Computed values

crystal & space group & case & functional & remark & result \\
\hline
amorphous In-Ga-Zn oxide (In:Ga:Zn = 1:3:2) & - & O atom (bonded to 1 In and 2 Ga; 2.73 Å from the defect) at interstitial H (charge -1; as H on metal; nearest metals Zn at 1.8 Å, In at 2.0 Å, Zn at 2.6 Å, Ga at 2.8 Å and Ga at 2.9 Å) & DFT-r2SCAN & not checked against measurements; a learned potential made the glass; usually not the lowest form at this charge; without the cell's charged background, about 0.2 eV higher per unit of positive charge; with the core hole its sign may differ & O 1s BE shift (initial state only) vs. mean O BE of the defect-free film -0.20 eV; initial-state O 1s core-level binding energy shift relative to the same atom in the defect-free structure -0.32 eV \\
gas-phase ion-pair formation e⁻ + WO2(OMe)2 → WO(OMe)2⁺ + O⁻ + e⁻ & - & - & CCSD(T)//ωB97X-D3(BJ) & not checked against measurements & thermochemical threshold E_th(0 K) 12.77 eV \\
supported Ta_4 cluster on a single layer of WS2 & - & lowest form found, unreacted with the surface & DFT-PBEsol & the same calculation in r2SCAN+rVV10 missed its lab check; the intact adatom is only metastable; rests on an intact structure that is metastable against reacting with the surface & cluster binding energy per atom vs. separated adatoms on the surface (positive = bound) 3.06 eV; E_(N−1) + E_1 − E_N (adsorbed clusters and isolated adatom) 4.23 eV \\
amorphous indium gallium oxide with an atomic In:Ga ratio of 1:2 & - & In atom (with a share of the trapped electrons; neighbours O at 2.19, 2.21, 2.26, 2.29 and 2.44 Å; nearest metal Ga at 2.58 Å; 2.74 Å from the defect) at interstitial H (charge -1; as a hydroxyl; nearest metals Ga at 2.4 Å, In at 2.7 Å, Ga at 2.8 Å, Ga at 3.1 Å and Ga at 3.2 Å) & LAK on r2SCAN geometries & such values missed their lab check, which had only other elements; a learned potential made the glass; metals trap two of the electrons, and in HSE06 such forms are almost never as stable as charge +1; includes a lasting rearrangement of the glass & QCC C_Q for In-115 -190 MHz; electric field gradient asymmetry parameter 0.74 \\
gaseous InMeEt & - & name: ethyl(methyl)indium & G0W0@ωB97X-D3(BJ)//ωB97X-D3(BJ) & not checked against measurements & vertical ionization energy from occupied level 7 (counted from the HOMO, degenerate levels as one) 12.8 eV; vertical ionization energy from occupied level 8 (counted from the HOMO, degenerate levels as one) 13.6 eV; vertical ionization energy from occupied level 9 (counted from the HOMO, degenerate levels as one) 14.6 eV; vertical ionization energy from occupied level 10 (counted from the HOMO, degenerate levels as one) 15.1 eV; vertical ionization energy from occupied level 11 (counted from the HOMO, degenerate levels as one) 19.8 eV; vertical ionization energy from occupied level 12 (counted from the HOMO, degenerate levels as one) 21.4 eV \\
gas-phase dissociative ionization e⁻ + P(NEt2)2(OH) → P(NEt2)2⁺ + OH + 2 e⁻ & - & - & B2GP-PLYP-D3(BJ)//ωB97X-D3(BJ) & not checked against measurements & thermochemical threshold E_th(0 K) 9.22 eV \\
amorphous gallium zinc oxide with an atomic Ga:Zn ratio of 1:1 & - & Zn atom (bonded to 4 O at 1.91 to 2.04 Å), defect-free, quenched sample 8 & HSE06 on r2SCAN geometries & such values missed their lab check; a learned potential made the glass & zinc-67 quadrupolar coupling C_Q 21.7 MHz \\
CaMgSi2O6 glass & - & one triplet O2 molecule, at one cell's bottleneck, in a ring of 1 Ca, 5 Si and 6 O atoms, centred 1.24 Å from the nearest atom of the undisturbed glass, closest contact O to Ca 2.34 Å & r2SCAN+rVV10 & a learned potential made the glass; bonds of the glass change; the search can miss sites where the gas takes an electron or reacts; a lower path may be missing & site-to-site jump distance across the barrier 4.2 Å; maximum net displacement of a glass atom in the jump over the barrier 1.1 Å; E_m of that single hop from its higher-energy site (coarser settings) 0.12 eV; barrier height of that single hop above the lower of its two minima, at coarser numerical settings 1.49 eV \\
Hf & P63/mmc & Be migration by the interstitial mechanism & DFT-r2SCAN & - & magnetic moment of Be in the lowest-energy state 0 Bohr magnetons; relaxation volume in the lowest-energy state 12.9 Å³; minimum Be-Hf distance in the ground state 2.35 Å \\
reaction Cu(P(CH3)3)Cp(g) + 2 AlH3(N(CH3)3)(g) → CuAl(s) + AlCp(g) + 2 N(CH3)3(g) + P(CH3)3(g) + 3 H2(g) & - & - & optB88-vdW//rev-vdW-DF2 & this method missed its lab check, putting depositions too far uphill & electronic energy of reaction 0.23 eV; reaction free energy ΔG(T = 200 °C, p_i = 1 bar for each gas) -2.26 eV; reaction free energy ΔG(T = 300 °C, p_i = 1 bar for each gas) -2.73 eV; reaction free energy ΔG(T = 400 °C, p_i = 1 bar for each gas) -3.21 eV \\
wurtzite CdSe, space group P6₃mc (No. 186), doped with I at 1.39% of the Se sites (2.4×10^20 cm^-3) & - & periodic array of neutral dopants, at the undoped r2SCAN+rVV10 lattice, no spin-orbit coupling & DFT-r2SCAN & not checked against measurements & theoretical forbidden energy gap of the dopant-free host 1.120 eV \\
HfO2(-111) (monoclinic, fluorinated, F coverage 18.3 nm⁻²) & - & F atom (bonded to C, and to Hf of the surface) of intact adsorbed CHF3, coverage 0.76 per nm² & r2SCAN ΔSCF on r2SCAN+rVV10 geometries & not checked against measurements; the surface is metastable, as it has a lower form & F 1s core-level shift (CLS) from the line of F bound to C in gas-phase CHF3 -0.38 eV; ΔBE_initial(F 1s) vs. F bonded to C in CHF3(g) 1.35 eV; final-state relaxation contribution to the F 1s chemical shift from fluorine bonded to carbon in the free CHF3 molecule -1.73 eV \\
paraguanajuatite (Bi2Se3) & - & B in an interstitial position & HSE06 + a hydrogenic model with r2SCAN's band mass & a lower state may be missing; spin-orbit coupling matters here, and is left out; this method missed its lab check & (0/1+) level relative to the valence band maximum 0.84 eV; (0/1+) level's depth below the conduction band minimum 0.00 eV \\
5-atom Al nanocluster on a bare rutile TiO2(110) support & - & lowest form found, unreacted with the surface & r2SCAN+rVV10 & this method missed its lab check; an atom lies within the surface; the lowest form lies wholly beneath the top layer; the intact adatom is only metastable; depends on the slab's thickness & cluster binding energy per atom vs. separated adatoms on the surface (positive = bound) -0.43 eV; E_(N−1) + E_1 − E_N (adsorbed clusters and isolated adatom) -0.72 eV \\
InAlP2 (P-4m2) with 6.25% Te substitution for P (1.4×10²¹ cm⁻³) & - & ordered alloy, periodic array of neutral dopants, at the undoped r2SCAN lattice, no spin-orbit coupling & HSE06 on r2SCAN geometries & not checked against measurements; the sampled k-points may miss some valleys & electron Fermi energy (E_F − E_c) with the donors replaced by host atoms and their electrons compensated by jellium 0.437 eV \\
substitutional Rh atom in the top layer of W(100) & - & - & r2SCAN+rVV10 on rescaled rev-vdW-DF2 geometries & the same calculation in rev-vdW-DF2 missed its lab check on pure metals; a whole plane shifted sideways, so it may depend on the slab's size & substitution energy E_sub (Rh on the W site, elemental solid reference states) -1.12 eV; energy of the impurity at this site relative to the same kind of site 4.6 Å deep (negative means more stable here) -1.93 eV \\
α-cristobalite SiO2(101) with 4.9 single silanols per nm² & - & etch step (*NH)SiF(CH3)2 + HF(g) + NH3(g) → *NH2 + NH3(g) + SiF2(CH3)2(g) (HF breaking the last Si-N back bond, with NH3 as the proton's relay), 1.63 nm² cell & r2SCAN+rVV10 & - & zero-point energy difference, transition state minus isolated reactants 0.20 eV; ΔE_ZPE (separated reactants → separated products) 0.07 eV \\
BP & F-43m & substitutional Sn solute on the P site at a coherent (111) twin boundary, a rotation twin, charge -1, relative to its site in the bulk on the polar fault's lower-energy side & PBEsol on rescaled r2SCAN geometries (VASP) & not checked against measurements; uncertain by about 0.005 eV from the potential step across the fault & site energy ΔE in a hexagonal (h) stacking environment, 1.0 Å from the centre of the planar defect towards the cation-terminated face -0.163 eV; site energy at 1.6 Å from the fault center toward the anion face (cubic stacking) -0.025 eV \\
silicon–hydrogen bond cleavage by the OH⁻ ion in water for silicon modeled as a Si(SiH3)3-H cluster & - & 4 further explicit waters, etchant at 1 mol/L, associative path & PBE0-D3(BJ)/SMD//B3LYP-D4 & this method missed its lab check; the change with temperature is unreliable & log₁₀(k_TST/s⁻¹) per bond (80 °C, [etchant] = 1 M) 0.9 \\
reaction Ir(MeCp)(chd)* → Ir(chd)* + (MeCp)* on Ir(211) precovered with 7.7 NH per nm² & - & 1.82 nm² cell, chd: 1,3-cyclohexadiene & harmonic transition-state theory on rev-vdW-DF2 & this method missed its lab check on clean surfaces' barriers; an adsorbate's ring lies on the surface, and has nearly left its metal; the barrier may be far too high, as the path may not begin at the reactant's lowest pose; may be too fast, as any rise to the separated fragments isn't counted & log10 of the rate constant of the forward reaction in s⁻¹ at 200 °C 5.9; log10 of the rate constant of the forward reaction in s⁻¹ at 300 °C 7.1; log10 of the rate constant of the forward reaction in s⁻¹ at 400 °C 8.0 \\
beta-Si3N4 & - & pair made of H in an interstitial position and a N monovacancy, on the N site with 3 Si neighbours at a mean 1.73 Å, net spin 0 μB at charge 0 and 1 μB at charge -1, in a metastable form at charge -1 & HISS & one charge is never the lowest (negative U); such values missed their lab check & lattice relaxation energy in charge state 0, starting from the relaxed structure of charge state -1 0.95 eV; Huang–Rhys factor S for relaxation in charge state 0 from the geometry of charge state -1 18; effective harmonic phonon energy of the q = 0 potential energy curve in the 0/-1 configuration coordinate diagram 45 meV; lattice relaxation energy in charge state -1, starting from the relaxed structure of charge state 0 0.89 eV; Huang–Rhys factor S for relaxation in charge state -1 from the geometry of charge state 0 17; effective harmonic phonon energy of the q = -1 potential energy curve in the 0/-1 configuration coordinate diagram 44 meV \\
gaseous OsH2 & - & name: osmium dihydride & binary-encounter-Bethe (BEB) theory on G0W0 levels//ωB97X-D3(BJ) & not checked against measurements & total ionization cross section at an incident electron energy of 50 eV 8.78 Å²; total ionization cross section at an incident electron energy of 70 eV 8.83 Å²; total ionization cross section at an incident electron energy of 100 eV 8.34 Å²; total ionization cross section at an incident electron energy of 200 eV 6.43 Å²; total ionization cross section at an incident electron energy of 500 eV 3.72 Å²; total ionization cross section at an incident electron energy of 1000 eV 2.24 Å² \\
Ca/Nb co-substituted Pca2₁ HfO2 (Ca on 3.12% of cation sites, Nb on 6.25% of cation sites) & - & stress-free, one quasi-random Hf29Nb2CaO64 cell, uniform polarization reversal with the polar and spacer layers swapping roles & DFT (LDA) & not checked against measurements; another path to the same state is lower & polarization reversal barrier 126.8 meV per formula unit \\
a free-standing (111) film of 6 cation layers cut from cubic (fluorite, Fm-3m) CeO2 & - & 1×2 cell, bare, doped with 2 La for Ce and 1 O vacancy per 102 Å² cell, dopants in the outermost cation layer & one-shot HSE06 on r2SCAN+rVV10 orbitals and geometries & the same calculation in r2SCAN+rVV10 missed its lab check & segregation energy, E(La at site) − E(La at slab centre) -0.668 eV per La \\
elementary step Ni(CO)4* → Ni(CO)3* + CO* on NiAl(110) (Al/Ni termination) precovered with 3.2 CH3 per nm² & - & 0.94 nm² cell & RPBE//rev-vdW-DF2 & the clean surface was searched harder than the layer; the clean surface's value is doubtful & E_TS(covered) − E_TS(clean), both relative to the gas phase 0.21 eV \\
amorphous In-Ga-Zn-O (In:Ga:Zn = 1:2:1) & - & O atom (neighbours Ga at 1.81 Å (which has 4 O), Zn at 2.08 Å (5 O), In at 2.14 Å (5 O); 2.91 Å from the defect) at interstitial H (charge -1; as H on metal; nearest metals Ga at 1.6 Å, Zn at 2.6 Å, Ga at 2.8 Å, Zn at 2.9 Å and In at 3.0 Å) & HSE06 on r2SCAN geometries & such values missed their lab check; a learned potential made the glass; usually not the lowest form at this charge; includes a lasting rearrangement of the glass & C_Q(¹⁷O) 6.30 MHz; electric field gradient asymmetry parameter 0.53 \\
SiBr4 + In(CH3)3 → SiBr3CH3 + In(CH3)2Br (gas-phase ligand exchange) & - & - & ωB97X-D3(BJ) & - & activation entropy at 298 K and 1 bar relative to the separated reactants on the singlet surface -194.9 J/(mol K); ΔZPE‡ (singlet, relative to separated reactants) 7.4 kJ mol⁻¹ \\
a-Ta2O5 (4.7 OH/nm²) & - & C atom (in C6H16HfN2; bonded to 3 H and C; one of 2 alike) of the adsorbed product of the step O-H* + O-Hf(NEtMe)3* → (O)2Hf(NEtMe)2* + HNEtMe (earlier: Hf(NEtMe)4 binds at O-H and loses NEtMe as HNEtMe), coverage 0.79 per nm² & r2SCAN on r2SCAN+rVV10 geometries & one small patch, and a learned potential made the glass; the surface is metastable, as it has a lower form; the product may have lower forms & ground-state partial charge on C from Bader analysis -0.01 e; Bader charge of C with the core hole (hole charge included) -1.13 e; Bader electrons gained by the adsorbate upon core-hole creation (overestimates the charge transfer) 0.07; CLS_max − CLS_min for C 1s over like atoms (initial state) 0.23 eV \\
HCOOH* dissociation to COOH* + H* on Br/Mo(321) with 6.3 Br atoms/nm² & - & 1.11 nm² cell & optB88-vdW//rev-vdW-DF2 & the same calculation in rev-vdW-DF2 missed its lab check on clean surfaces' barriers & forward activation barrier from the adsorbed reactant 0.42 eV; E_TS − E(separately adsorbed products) 0.98 eV; E_TS(covered) − E_TS(clean), both relative to the gas phase 0.95 eV \\
monoclinic ZrO2 & P21/c & Ti at the Zr position, charge -1, spin 1/2, about C1 symmetry, nucleus: O with 3 Zr at 2.13 to 2.23 Å and 1 Ti at 2.18 Å, 2.18 Å from the atom with the most spin & PBEsol on HSE06 geometries & the sign means little, as η is near 1 & eQV_zz/h at the ¹⁷O nucleus -0.86 MHz \\
HfSi2 & Cmcm & freestanding 0.83-nm-thick (110)-oriented thin film, 14 atomic layers, both faces Si-terminated and cut 0.38 Å above the next Si layer, 300 K, current along [1-10] & PBEsol on rescaled r2SCAN geometries & not checked against measurements & Sharvin conductance per width G_Sh/W at a Fermi-level offset of -0.2 eV 3.93 G₀/nm; Sharvin conductance per width G_Sh/W at a Fermi-level offset of -0.1 eV 3.64 G₀/nm; Sharvin conductance per width G_Sh/W at a Fermi-level offset of +0.1 eV 2.34 G₀/nm; Sharvin conductance per width G_Sh/W at a Fermi-level offset of +0.2 eV 2.50 G₀/nm \\
Ge(100)-(2×1), with one SH and one H on each dimer, and every SH on the same side of the row & - & etch step (*Ge)2(*GeH)Ge(SH) + HF(g) + HF(g) → (*Ge)(*GeH)GeF(SH) + *GeH + HF(g) (HF breaking the Ge-Ge back bond, with a second HF as the proton's relay), at a site where one Ge atom starts bonded to S at 2.26, Ge at 2.45, Ge at 2.46, Ge at 2.50 Å, 1.28 nm² cell & rev-vdW-DF2//r2SCAN+rVV10 & not checked against measurements; a better way to the gas may need less & energy of the desorbed gaseous product relative to its adsorbed state 0.45 eV \\